DFT results

gas-phase reaction GeCl2(OH)2 → GeCl(OH)2 + Cl by PBE0-D3(BJ) => d_reactant(Ge-Cl), leaving ligand 2.129 angstrom, Wiberg-Mayer bond order to the leaving group (total) 0.86, relaxed stretching force constant of the bond being broken 256 N/m, Bader fragment charge of the leaving ligand before dissociation -0.54 e, electronic dissociation energy with fragments kept at their geometries in the reactant 396 kJ/mol
gas-phase reaction GeCl2(OiPr)2 → GeCl(OiPr)2 + Cl by PBE0-D3(BJ) => d_reactant(Ge-Cl), leaving ligand 2.140 angstrom, Wiberg-Mayer bond order to the leaving group (total) 0.83, relaxed stretching force constant of the bond being broken 244 N/m, Bader fragment charge of the leaving ligand before dissociation -0.55 e, electronic dissociation energy with fragments kept at their geometries in the reactant 405 kJ/mol
gas-phase reaction GeMe3Cl → GeMe3 + Cl by PBE0-D3(BJ) => d_reactant(Ge-Cl), leaving ligand 2.183 angstrom, Wiberg-Mayer bond order to the leaving group (total) 0.82, relaxed stretching force constant of the bond being broken 215 N/m, Bader fragment charge of the leaving ligand before dissociation -0.62 e, electronic dissociation energy with fragments kept at their geometries in the reactant 445 kJ/mol
gas-phase reaction GeCl3(acac) → GeCl2(acac) + Cl, acac: acetylacetonato by PBE0-D3(BJ) => d_reactant(Ge-Cl), leaving ligand 2.186 angstrom, Wiberg-Mayer bond order to the leaving group (total) 0.78, relaxed stretching force constant of the bond being broken 198 N/m, Bader fragment charge of the leaving ligand before dissociation -0.56 e, electronic dissociation energy with fragments kept at their geometries in the reactant 364 kJ/mol
the gas-phase reaction GeCl3(OtBu) → GeCl2(OtBu) + Cl by PBE0-D3(BJ) => d_reactant(Ge-Cl), leaving ligand 2.130 angstrom, Wiberg-Mayer bond order to the leaving group (total) 0.85, relaxed stretching force constant of the bond being broken 254 N/m, Bader fragment charge of the leaving ligand before dissociation -0.53 e, electronic dissociation energy with fragments kept at their geometries in the reactant 383 kJ/mol
the gas-phase reaction GeF3Cl → GeF3 + Cl by PBE0-D3(BJ) => d_reactant(Ge-Cl), leaving ligand 2.082 angstrom, Wiberg-Mayer bond order to the leaving group (total) 0.98, relaxed stretching force constant of the bond being broken 318 N/m, Bader fragment charge of the leaving ligand before dissociation -0.48 e, electronic dissociation energy with fragments kept at their geometries in the reactant 393 kJ/mol
gas-phase reaction GeCpCl3 → GeCpCl2 + Cl by PBE0-D3(BJ) => d_reactant(Ge-Cl), leaving ligand 2.138 angstrom, Wiberg-Mayer bond order to the leaving group (total) 0.87, relaxed stretching force constant of the bond being broken 248 N/m, Bader fragment charge of the leaving ligand before dissociation -0.54 e, electronic dissociation energy with fragments kept at their geometries in the reactant 389 kJ/mol